Simulation summary

rigid-ion Morse (force field) gives GeSi2O6 (C2, monoclinic) (+3% [100] uniaxial strain, lateral dimensions fixed) a wavenumber of the lowest-lying optical phonon at the Brillouin zone centre (negative if imaginary) of 121.0 cm-1.

PBE+D3(BJ) predicts that InAlSb2 (P-4m2) (+0.5% uniaxial strain along [100]) has a wavenumber of the lowest-lying optical phonon at the Brillouin zone centre (negative if imaginary) of 47.64 cm-1.

PET-OMAD-S (machine-learned potential) gives In2NSb (P-4m2, tetragonal) a wavenumber of the lowest-lying optical phonon at the Brillouin zone centre (negative if imaginary) of 69.91 cm-1.

Stillinger-Weber (force field) predicts that Cd2Zn2S3Se (Pmm2, orthorhombic) has a wavenumber of the lowest-lying optical phonon at the Brillouin zone centre (negative if imaginary) of 71.09 cm-1.

PET-MAD-S 1.6 (machine-learned potential) predicts that NbC (P63/mmc, hexagonal) (same cell size and shape as NbN) has a wavenumber of the lowest-lying optical phonon at the Brillouin zone centre (negative if imaginary) of 193.2 cm-1.

PET-OMat-S (machine-learned potential) gives Sn4S5Se3 (Cm) a wavenumber of the lowest-lying optical phonon at the Brillouin zone centre (negative if imaginary) of 57.52 cm-1.

PBE gives CsNaPb2F6 (R3) (remark: doubtful) a wavenumber of the lowest-lying optical phonon at the Brillouin zone centre (negative if imaginary) of 49.20 cm-1.

PBE gives NbV (Cmmm, orthorhombic) (+2.4% biaxial strain parallel to (010)) a wavenumber of the lowest-lying optical phonon at the Brillouin zone centre (negative if imaginary) of 153.9 cm-1.

PBE+D3(BJ) gives MoSTe (R3m, rhombohedral) (+1.5% biaxial strain parallel to (0001)) a wavenumber of the lowest-lying optical phonon at the Brillouin zone centre (negative if imaginary) of 161.9 cm-1.

LDA gives Pb3S2Se (I4/mmm, tetragonal) a wavenumber of the lowest-lying optical phonon at the Brillouin zone centre (negative if imaginary) of -37.10 cm-1.

PBE predicts that GeBi2SeTe3 (Imm2, orthorhombic) has a wavenumber of the lowest-lying optical phonon at the Brillouin zone centre (negative if imaginary) of -66.47 cm-1.

PBE gives In2S3 (R-3c, rhombohedral) (+1.6% biaxial strain parallel to (0001)) a wavenumber of the lowest-lying optical phonon at the Brillouin zone centre (negative if imaginary) of 59.13 cm-1.

PBEsol predicts that BC2N (P2221) (-1% uniaxial strain along [001]) has a wavenumber of the lowest-lying optical phonon at the Brillouin zone centre (negative if imaginary) of 688.9 cm-1 and an orientationally averaged electronic relative permittivity εr,∞ of 5.659.

PET-OMat-S (machine-learned potential) predicts that TaNbCN (Pmm2, orthorhombic) (-1.2% biaxial strain parallel to (010)) has a wavenumber of the lowest-lying optical phonon at the Brillouin zone centre (negative if imaginary) of 173.9 cm-1.

MACE-MPA-0 (machine-learned potential) predicts that Pb2ZrRuO6 (I4mm, tetragonal) has a wavenumber of the lowest-lying optical phonon at the Brillouin zone centre (negative if imaginary) of -105.0 cm-1.

SevenNet-l3i5 (machine-learned potential) gives Mg3Zn4O7 (R3m, rhombohedral) (R3m chemical order, 29% hetero-pairs) a wavenumber of the lowest-lying optical phonon at the Brillouin zone centre (negative if imaginary) of 46.77 cm-1.